crystal & space group & functional & remark & computed gap between occupied and unoccupied bands at the sampled k-points (may overestimate the band gap, reported as 0 below 0.1 eV) [eV] \\
\hline
RbIn2FeF10 & Pmma, orthorhombic & PBE+U & - & 3.70 \\
YFe10Si2 & Immm & GGA-PBE & - & 0.00 \\
Rb4VO4 & P-1, triclinic & PBE+U & - & 0.69 \\
PrNi2Pb2 & P4/nmm, tetragonal & GGA-PBE & 4f levels left out & 0.00 \\
MgLaCrO4 & P4/nmm, tetragonal & r²SCAN & - & 2.23 \\
V7NiO12F4 & Cm & PBE+U & - & 0.85 \\
VNiSi & Pnma, orthorhombic & GGA-PBE & - & 0.00 \\
K3MnB2O6 & Pnnm, orthorhombic & PBE+U & - & 1.39 \\
CdCoTi2O6 & Pmc21, orthorhombic & r²SCAN & - & 1.46 \\
SrYCo4O7 & C2 & PBE+U & - & 0.20 \\
EuNdTbO4 & Pnma, orthorhombic & PBE+U & 4f levels left out & 1.36 \\
MgPdMnO4 & Imma, orthorhombic & r²SCAN & - & 0.45 \\
MgAgCrF6 & P321, trigonal & r²SCAN & - & 1.95 \\
ScFe2O4 & I41/a & PBE+U & - & 0.00 \\
LaMn2PbO6 & R32, rhombohedral & PBE+U & - & 0.00 \\
HfV6Al6 & P6/mmm, hexagonal & GGA-PBE & - & 0.00 \\